Hf2NbB6 (P6/mmm), face: (0 0 1), rich: B / r2SCAN / surface energy of the most stable (001) termination in the B-rich limit 3.09 J/m²